- Ru3PtNi2 (space group Pmma): SevenNet-0 (machine-learned potential) frequency of the lowest Γ-point optical mode (negative values denote imaginary frequencies) 45.67 cm^-1
- XeF2 (space group I4/mmm), at 2 GPa: r2SCAN+D3(BJ) frequency of the lowest Γ-point optical mode (negative values denote imaginary frequencies) 146.5 cm^-1
- Hf4TlGaN2 (space group P-6m2): PET-OMat-S (machine-learned potential) frequency of the lowest Γ-point optical mode (negative values denote imaginary frequencies) 47.97 cm^-1
- Ag3Al5 (space group Cm): EAM (force field) frequency of the lowest Γ-point optical mode (negative values denote imaginary frequencies) 60.51 cm^-1
- C12H10Cl2CdN2O4 (space group P-1): SevenNet-0+D3(BJ) (machine-learned potential) frequency of the lowest Γ-point optical mode (negative values denote imaginary frequencies) 16.03 cm^-1
- Sn2Hg2ZnSe5 (space group I-4m2): PET-MAD-S 1.6 (machine-learned potential) frequency of the lowest Γ-point optical mode (negative values denote imaginary frequencies) -45.46 cm^-1
- LuTi2Ir2 (space group I4/mmm): PET-OMat-S (machine-learned potential) frequency of the lowest Γ-point optical mode (negative values denote imaginary frequencies) 64.99 cm^-1
- Sr3Cd2SnGe (space group Imm2): PET-OMat-S (machine-learned potential) frequency of the lowest Γ-point optical mode (negative values denote imaginary frequencies) 36.85 cm^-1
- BaLaSn2O6 (space group P4/mmm): PET-OMat-S (machine-learned potential) frequency of the lowest Γ-point optical mode (negative values denote imaginary frequencies) -107.4 cm^-1
- CrRuFe2P4 (space group Pm): MACE-MPA-0 (machine-learned potential) frequency of the lowest Γ-point optical mode (negative values denote imaginary frequencies) 128.8 cm^-1
- Sr2Ir4InGe3 (space group P-4m2): PET-OMat-S (machine-learned potential) frequency of the lowest Γ-point optical mode (negative values denote imaginary frequencies) 51.38 cm^-1
- CoCu3Al3 (space group R3m): PET-OMat-S (machine-learned potential) frequency of the lowest Γ-point optical mode (negative values denote imaginary frequencies) 56.42 cm^-1